Calculated properties

| formula | space group | functional | lowest optical phonon frequency at Γ (imaginary shown as negative) [cm-1] |
|---|---|---|---|
| tetragonal Ti2Co8Zn3InGa2 | I4/mmm | PET-OMat-S (machine-learned potential) | 111.4 |
| tetragonal Sc4AsSe3 | I4/mmm | PBEsol | 84.10 |
| tetragonal FePd2Ni | I4/mmm | PET-OMat-S (machine-learned potential) | 125.9 |
| Sb3AlN2As2 | P3m1 | MACE-MPA-0 (machine-learned potential) | 17.31 |